crystal & system & theory & remark & result \\
\hline
GaF3(01-12) (5-fold-coordinated site) & ligand transfer F* + BCl3 → Cl* + BFCl2, which hands Cl to a top Ga atom (originally bonded to 5 F; already with 2 Cl in place of as many F), periodic surface cell, 2.01 nm² in area & r2SCAN+rVV10 & this method missed its lab check on barriers; a higher saddle may lie on the way; other bonds change too; the saddle covers only a later part of the step & transition-state energy relative to the separated reactants 0.75 eV \\
amorphous SiO2 (densified) & reaction Si-O + HCl → Si-Cl + H-O of one molecule with one Si-O bond, for cleavage of one 1.64 Å bond selected for a low transition-state energy, where the attacked Si has 4 O neighbors and the departing O has 2 Si neighbors, with an Si–O–Si angle of 133° & PBE0-D3(BJ) on r2SCAN+rVV10 geometries & barely checked against measurements; the glass is a bond-switching model; probably about 0.2 eV too low, to judge by coupled cluster on molecules; a higher saddle may lie on the way & energy of the transition state with respect to the separated reactants (free molecule and glass) 0.68 eV; activation barrier ΔE‡ referenced to the molecule's most stable precursor state at the bond 0.62 eV \\
uncovered (110) surface of TiO2 in the rutile structure & ligand transfer O* + MoF6 → O-MoF5* + F*, which hands F to a top Ti atom (originally bonded to 5 O), periodic surface cell, 1.15 nm² in area & RPBE//r2SCAN+rVV10 & not checked against measurements; a barrierless path may exist; sensitive to the slab's thickness & transition-state energy relative to the separated reactants 0.75 eV; Eb,rev 1.34 eV \\
a-HfAl2O5 & reaction Hf-O + NH3 → Hf-NH2 + H-O of one molecule with one Hf-O bond, attack at the Hf of one HfO6 unit, 1.96 Å bond picked for low final-state energy, leaving O shared by 2 Hf with a bridging angle of 139° & PBE0-D3(BJ) on r2SCAN+rVV10 geometries & barely checked against measurements; a learned potential made the glass; other bonds change too; probably about 0.2 eV too low, to judge by coupled cluster on molecules; the search is unsure in glasses with a metal; leaves out any barrier to the bond's final parting & energy of the transition state with respect to the separated reactants (free molecule and glass) 1.85 eV \\
amorphous WO3 & reaction W-O + H2S → W-SH + H-O of one molecule with one W-O bond, at one 1.94 Å bond picked for a low transition state, with the attacked W bonded to 5 O, and the leaving O to 2 W at an angle of 105° to the bond & r2SCAN on r2SCAN+rVV10 geometries & barely checked against measurements; a learned potential made the glass; other bonds change too; its cells are open ones, with large voids; probably about 0.2 eV too low, to judge by coupled cluster on molecules; the search is unsure in glasses with a metal; the attacked bond doesn't fully break; counted from a lower form of the glass & energy of the transition state with respect to the separated reactants (free molecule and glass) 0.04 eV \\
a-GeSe2 & reaction Se-Se + CH3OH → Se-OCH3 + H-Se of one molecule with one Se-Se bond, typical homopolar bond of 2.34 Å, target Se with 1 Se and 1 Ge neighbours, departing Se with 1 Se and 1 Ge neighbours, making 98° with the bond & PBE0-D3(BJ) on r2SCAN+rVV10 geometries & barely checked against measurements; a learned potential made the glass; other bonds change too; probably about 0.2 eV too low, to judge by coupled cluster on molecules; counted from a lower form of the glass & energy of the transition state with respect to the separated reactants (free molecule and glass) 1.84 eV \\
Ge(100)-(2×1), with one OH and one H on each dimer, and every OH on the same side of the row & etch step (*Ge)2(*GeH)Ge(OH) + HBr(g) → (*Ge)2(*GeH)GeBr + H2O(g) (HBr replacing OH), at the Ge that starts bonded to O at 1.80, Ge at 2.44, Ge at 2.45 and Ge at 2.52 Å, whose 1.80 Å bond breaks, 1.28 nm² cell & HSE06-D3(BJ)//r2SCAN+rVV10 & r2SCAN+rVV10 missed its lab check on barriers; a higher saddle may lie on the way; the saddle covers only a later part of the step & transition-state energy relative to the separated reactants -0.78 eV; overall energy barrier (largest increase from any state to a subsequent one, including desorption) 0.57 eV \\
organosilicate glass (SiCOH) with CH2 as a quarter of its bridges (modelled as Si32C16O48H32) & reaction Si-O + CH3OH → Si-OCH3 + H-O of one molecule with one Si-O bond, lowest found in a search over such bonds & PBE0-D3(BJ) on r2SCAN+rVV10 geometries & barely checked against measurements; the glass is a bond-switching model; probably about 0.2 eV too low, to judge by coupled cluster on molecules & energy of the transition state with respect to the separated reactants (free molecule and glass) 0.85 eV \\
amorphous Zn2SiO4 & reaction Si-O + H2 → Si-H + H-O of one molecule with one Si-O bond, at one 1.62 Å bond picked for a low transition state, with the attacked Si bonded to 4 O, and the leaving O to 1 Si and 2 Zn at angles of 120° and 141° to the bond & r2SCAN on r2SCAN+rVV10 geometries & barely checked against measurements; a learned potential made the glass; other bonds change too; probably about 0.2 eV too low, to judge by coupled cluster on molecules; the search is unsure in glasses with a metal; reducing the cations instead may be far more favourable; the attacked bond doesn't fully break & energy of the transition state with respect to the separated reactants (free molecule and glass) 1.53 eV; activation barrier ΔE‡ referenced to the molecule's most stable precursor state at the bond 1.00 eV \\
amorphous SiBCN with 8 at.% H (Si28B24N54C8H10 model) & reaction Si-C + CH3OH → Si-OCH3 + H-C of one molecule with one Si-C bond, for one representative 1.81 Å Si–C bond, attacked Si coordinated by 2 N and 2 C, leaving C by 2 B and 2 Si, at 81°, 104° and 132° to the breaking bond & rev-vdW-DF2 on r2SCAN+rVV10 geometries & barely checked against measurements; the glass is a bond-switching model; other bonds change too; this glass's gap and easiest reactions may be those of defects; probably about 0.2 eV too low, to judge by coupled cluster on molecules; the attacked bond doesn't fully break & energy of the transition state with respect to the separated reactants (free molecule and glass) 2.00 eV; activation barrier ΔE‡ referenced to the molecule's most stable precursor state at the bond 2.78 eV \\
β-Si3N4(0001) (OH: 6.0 nm⁻², NH: 6.0 nm⁻²) & etch step (*N)2(*NH)Si(OH) + HF(g) + NH3(g) → (*N)2(*NH)SiF + H2O(g) + NH3(g) (HF replacing OH, with NH3 as the proton's relay), simulation box with 1.50 nm² in-plane area & HSE06-D3(BJ)//r2SCAN+rVV10 & r2SCAN+rVV10 missed its lab check on barriers; a higher saddle may lie on the way; a lower path may exist; the saddle covers only a later part of the step; the surface is metastable, as it has a lower form & transition-state energy relative to the separated reactants 0.11 eV \\
(111) surface of silicon with one F atop every top-layer Si atom & etch step (*Si)3SiF + NF3(g) → (*Si)2SiF2 + *Si(NF2) (NF3 breaking the Si-Si back bond), periodic surface cell, 1.15 nm² in area & HSE06-D3(BJ)//r2SCAN+rVV10 with a ωB97M-V cluster correction & r2SCAN+rVV10 missed its lab check on barriers; a lower path may exist; a structure isn't fully relaxed; the path was followed in a higher electronic state; the saddle covers only part of the step & transition-state energy relative to the separated reactants 1.06 eV \\
a-Hf2Si2O5N2 & reaction Hf-O + NH3 → Hf-NH2 + H-O of one molecule with one Hf-O bond, at one 1.89 Å bond picked as typical, with the attacked Hf bonded to 3 O and 2 N, and the leaving O to 1 Si and 1 Hf at an angle of 157° to the bond & rev-vdW-DF2 on r2SCAN+rVV10 geometries & barely checked against measurements; a learned potential made the glass; probably about 0.2 eV too low, to judge by coupled cluster on molecules; the search is unsure in glasses with a metal; the attacked bond doesn't fully break & energy of the transition state with respect to the separated reactants (free molecule and glass) 1.98 eV; activation barrier ΔE‡ referenced to the molecule's most stable precursor state at the bond 2.49 eV \\
a-Al3O3N & reaction Al-N + H2 → Al-H + H-N of one molecule with one Al-N bond, single site chosen for low TS energy, bond length: 1.92 Å, attacked Al coordination: 1 O + 3 N, leaving N coordination: 4 Al, angles to the bond at that N: 101°, 106°, 133° & rev-vdW-DF2 on r2SCAN+rVV10 geometries & barely checked against measurements; a learned potential made the glass; other bonds change too; probably about 0.2 eV too low, to judge by coupled cluster on molecules; the search is unsure in glasses with a metal & energy of the transition state with respect to the separated reactants (free molecule and glass) 1.52 eV; activation barrier ΔE‡ referenced to the molecule's most stable precursor state at the bond 0.79 eV \\
a-In2O3 & reaction In-O + H2 → In-H + H-O of one molecule with one In-O bond, one typical site: 2.23 Å bond, attacked In with 6 O neighbors, leaving O with 4 In neighbors, angles to the bond 101°, 103° and 114° & PBE0-D3(BJ) on r2SCAN+rVV10 geometries & barely checked against measurements; a learned potential made the glass; probably about 0.2 eV too low, to judge by coupled cluster on molecules; the search is unsure in glasses with a metal; reducing the cations instead may be far more favourable & energy of the transition state with respect to the separated reactants (free molecule and glass) 1.67 eV \\
borosilicate glass with four B to 15 Si (modelled as Si30B8O72) & reaction B-O + H2 → B-H + H-O of one molecule with one B-O bond, at one 1.37 Å bond picked for a low transition state, with the attacked B bonded to 3 O, and the leaving O to 1 B and 1 Si at an angle of 124° to the bond & r2SCAN on r2SCAN+rVV10 geometries & barely checked against measurements; the glass is a bond-switching model; probably about 0.2 eV too low, to judge by coupled cluster on molecules & energy of the transition state with respect to the separated reactants (free molecule and glass) 1.87 eV; activation barrier ΔE‡ referenced to the molecule's most stable precursor state at the bond 1.86 eV \\